binary-encounter-Bethe (BEB) theory on G0W0 levels//ωB97X-D3(BJ) run on gaseous FeI(CO)2, name: dicarbonyliodoiron (remark: not checked against measurements) finished: total ionisation cross section σ_ion for 8 eV electrons = 0.00107 Å², total ionisation cross section σ_ion for 10 eV electrons = 0.650 Å², total ionisation cross section σ_ion for 12 eV electrons = 1.98 Å², total ionisation cross section σ_ion for 15 eV electrons = 3.82 Å², total ionisation cross section σ_ion for 20 eV electrons = 6.54 Å², total ionisation cross section σ_ion for 30 eV electrons = 10.8 Å²
HSE06 run on an O vacancy holding one H in amorphous Al-Sn-Zn oxide (Al:Sn:Zn = 1:2:4) (remark: a learned potential made the glass; not checked against measurements) finished: site-to-site spread (SD) of the lowest single-jump barrier, metal-site H to OH, q = +1 = 0.36 eV, site-to-site variation (standard deviation) of the lowest single-step migration energy, H moving among metals at charge +1 = 0.67 eV
r2SCAN run on zinc-blende aluminum arsenide, (O_As + C_As) complex, defect charge of 0 finished: atoms-in-molecules (AIM) charge of one aluminum atom 1.9 Å from the defect's center = 2.00 e, 2-atom average of the Al net atomic charge (Bader) at 2.8 Å from the defect center = 2.08 e, 2-atom average of the Al net atomic charge (Bader) at 2.9 Å from the defect center = 2.06 e, 2-atom average of the As net atomic charge (Bader) at 3.1 Å from the defect center = -1.95 e, 2-atom average of the As net atomic charge (Bader) at 3.5 Å from the defect center = -2.00 e, atoms-in-molecules (AIM) charge of one aluminum atom 3.8 Å from the defect's center = 2.09 e
r2SCAN+rVV10 run on RP-phase Sr5Ti4O13 co-doped with 1 La at the Sr site and 1 Al at the Ti site per 2 f.u., lowest-energy ordering found, stress-free, space group C2, RP reference cell with a ≤ b (remark: not checked against measurements; functionals disagree on whether it's polar; the cell is polar, so this may be a frozen ferroelectric's response; includes local shifts around the defects) finished: polarization P from ionic displacements and formal charges = 1.2 μC/cm2
rev-vdW-DF2//r2SCAN+rVV10 run on ZnEt2 adsorbed on hydroxylated α-Al2O3(1-102), with 4.1 terminal OH and 4.1 bridging OH per nm², molecular adsorption, coverage 0.82 nm⁻² (remark: not checked against measurements) finished: adsorption energy, defined as E(adsorbate/surface) − E(surface) − E(free adsorbate) = -0.92 eV
ωB97M-V/SMD//B3LYP-D4 run on the aqueous cleavage of the Si-H bond of SiF3-H by acid hydrolysis with H3O⁺, 3 further explicit waters, etchant at 1 mol/L, associative path (remark: this method missed its lab check; probably too high, as the hydronium must stay beside the bond) finished: reactant complex (RC) electronic energy relative to infinitely separated reactants = -19.2 kJ/mol, electronic energy of the first transition state relative to the separated reactants (2 Si-O bonds form and H transfer) = 18.8 kJ/mol, electronic energy ΔE of the addition intermediate referenced to the free reactants = -15.0 kJ/mol, electronic energy change from the separated reactants to the second transition state, in which the Si–H bond is cleaved and H is transferred = 38.0 kJ/mol, electronic energy of the post-reaction complex with respect to the separated reactants = -74.3 kJ/mol
r2SCAN ΔSCF on r2SCAN+rVV10 geometries run on bare amorphous InGaZnO4, C atom (bonded to 3 H and N; one of 10 alike) of intact adsorbed Ta(NMe2)5, coverage 0.86 per nm² (remark: not checked against measurements; one small patch, and a learned potential made the glass; partly dissociated, with a bond stretched by over 18%; at best metastable, as a reacted form is lower; a bond of the surface opens) finished: C 1s core-level shift vs. C bonded to 3 H and N in gas-phase Ta(NMe2)5 = 0.52 eV
HSE06 run on interstitial O in amorphous In-Ga-Zn-O with an In:Ga:Zn atomic ratio of 3:1:1, mean over 4 sites with 3 In around the defect's anion (remark: a learned potential made the glass; not checked against measurements; it may sooner change its charge at most sites; a lower hop is often missed) finished: lowest single-hop barrier (charge -2, the spare oxide ion moves on) = 0.90 eV
r2SCAN run on a-InGaZnO (In:Ga:Zn = 10:1:1), O atom (bonded to 4 In at 2.14 to 2.19 Å), quenched structure 5, no defects (remark: such values missed their lab check; a learned potential made the glass) finished: ¹⁷O quadrupole coupling constant (C_Q) = 2.54 MHz, quadrupolar asymmetry = 0.24
r2SCAN on HSE06 geometries run on 4H-silicon carbide, (Sc_Si + Mg_Si) complex, 4H polytype, charge -1, spin 1, on the hexagonal site of Si and the quasi-cubic site of Si, about C1 symmetry, nucleus: C with 3 Si at 1.82 to 1.84 Å and 1 Mg at 2.06 Å, 3.24 Å from the atom with the most spin (remark: the ground state is unsure; in a test radical the isotropic part was over 25% off the all-electron value) finished: isotropic ¹³C hyperfine coupling constant = 11.4 MHz, ¹³C anisotropic hyperfine parameter b (A∥ = a + 2b) = 7.07 MHz
PBEsol on r2SCAN+rVV10 geometries run on slab model of the monoclinic HfO2 (001) surface (P21/c, free-standing, 6 cation layers), 2×1 cell, bare, doped with 1 N for O and 1 F for O per 53 Å² cell, dopants in the middle layers (remark: not checked against measurements) finished: N incorporation energy from HF and NH3 with H2O formed = 1.829 eV per N, vacuum-level step change abs(ΔE_vac(doped) − ΔE_vac(undoped)) = 0.42 eV
rev-vdW-DF2 run on H2 adsorbed at Ru(10-15) with 2.4 nm⁻² of pre-adsorbed Me-amd, 1.69 nm² cell, Me-amd: N,N'-dimethylacetamidinate (remark: this method missed its lab check on clean surfaces; an adsorbed state may be short-lived; it may split as it lands) finished: energy of adsorption (negative = exothermic) = -0.43 eV
r2SCAN+rVV10 run on hydrogenated amorphous silicon carbonitride (SiCN:H) with 21% H (modelled as Si46N32C26H28), reaction Si-N + H2 → Si-H + H-N of one molecule with one Si-N bond, at one 1.87 Å bond picked for a low transition state, with the attacked Si bonded to 3 N and 1 C, and the leaving N to 3 Si at angles of 108° and 133° to the bond, before the molecule comes (remark: the glass is a bond-switching model) finished: partial charge of the attacked silicon from Bader analysis = 2.95 e, net Bader charge on the departing N = -2.24 e
PBE0-D3(BJ)/SMD//B3LYP-D4 run on the aqueous oxidation of the Ga-P bond of Ga(OH)2(H2O)-PH2 (a cluster model of GaP) by H2O2, 6 further explicit waters, etchant at 1 mol/L, multistep oxidation (remark: this method missed its lab check; the change with temperature is unreliable; the metal has fewer neighbors than in many solids, so may react far more easily than its film; the metal may hold too few waters; ωB97M-V's barriers on metals are below measured ones) finished: log10 of the per-bond transition state theory rate in s⁻¹ at 80 °C in 1 M etchant = 0.3
ωB97X-D3(BJ) run on the gas-phase abstraction Al(C2H5)3 + NH2 → Al(CH3CH)(C2H5)2 + NH3 finished: ΔS of reaction at 1 bar and 298 K = 7.7 J/(mol K), ZPE contribution to the enthalpy of reaction = 7.2 kJ/mol
r2SCAN+rVV10 on rescaled rev-vdW-DF2 geometries run on Al-terminated NiAl(100) surface with one Al atom at 2.9 Å depth replaced by Cu (remark: the same calculation in rev-vdW-DF2 missed its lab check on pure metals) finished: ΔE_seg (this site minus the equivalent site at 5.7 Å depth) = -0.20 eV
rev-vdW-DF2//r2SCAN+rVV10 run on (110)-oriented NiF2 surface, reaction Ni* + 2 F* + H(Me2amd)(g) → Ni vacancy + NiF(Me2amd)(g) + HF(g) (Me2amd = N,N'-dimethylacetamidinate) at a top Ni atom (originally bonded to 5 F), 1.20 nm^2 surface supercell (remark: r2SCAN+rVV10 missed its lab check on which materials etch; its electronic state is in doubt) finished: ΔE_rxn per atom removed (overall reaction) = 3.65 eV
HSE06 (relaxed in HSE06) run on interstitial H in amorphous In-Ga-Zn-O with an In:Ga:Zn atomic ratio of 5:1:6, averaged across samples, EF at the CBM, relative to half the H2 energy (remark: a learned potential made the glass; the activation energy is too high, to judge by measurements) finished: E_form,min + E_mig (long-range), charge +1 = -0.04 eV
r2SCAN run on an extra Bi atom in hydrogenated amorphous silicon nitride (SiN:H) with 20% H, charge 0, mean over cells (remark: not checked against measurements; the glass is a bond-switching model; a lower path may be missing; charge or spin leaves the guest in some cells; an electronic state is unsure) finished: ΔE‡ for 10 Å migration from the lowest-energy site = 4.31 eV
r2SCAN run on magnesium oxide [Fm-3m], migration of the Fe interstitial, path: the lowest for long-range travel, charge 0 (remark: a rival form or path lies close; the supercell may bias an open shell's anisotropy; a doubtful electronic state; it may have changed its form; not checked against measurements) finished: activation energy for migration in the most favorable orientation, (001) biaxial strain of +2% = 0.317 eV, Em under [110] uniaxial stress at +1% strain (most favourable orientation) = 0.235 eV
ωB97X-D3(BJ) run on product complex of the gas-phase ligand exchange Cu(acac)2 + AlI3 → Cu(acac)I + Al(acac)I2, doublet; acac: acetylacetonate finished: relative entropy at 298 K and 1 bar (vs. separated reactants) = -174.1 J/(mol K), additional inter-reactant Cu–I bond distance = 2.83 Å, Mayer bond order of the additional Cu–I bond between the two reactants = 0.33, Hirshfeld charge of the first reactant fragment = 0.29 e, excess of spin-up over spin-down electrons on the first reactant's atoms = 0.87
r2SCAN+rVV10 run on individual Zn atom on the (111) surface of Al finished: distance to the closest Al atom at the transition state for the easiest surface hop = 2.55 Å, height above the topmost atom of the clean surface at the saddle point of the lowest-barrier hop = 1.99 Å, magnitude of the Hirshfeld atomic spin population N↑ − N↓ of the adatom at the easiest hop's saddle point = 0.00 μB
HSE06 on r2SCAN geometries run on MgZnO2 (Pmc2₁) with 12.5% Si substitution for Zn (2.6×10²¹ cm⁻³), ordered alloy, neutral dopant supercell, cell not relaxed after doping (undoped r2SCAN lattice), m site, no spin-orbit (remark: not checked against measurements; the host is distorted throughout the cell; one dopant per cell can't show mixed charge states) finished: host-band free-carrier count per dopant = 0.00
RPBE//rev-vdW-DF2 run on step Si(CH3)2(CHCH2)* → Si(CH3)2* + CH2CH* on the θ phase of CuAl2, (101) facet, Al/Cu-terminated (remark: not checked against measurements) finished: reaction energy with each species adsorbed separately = -0.02 eV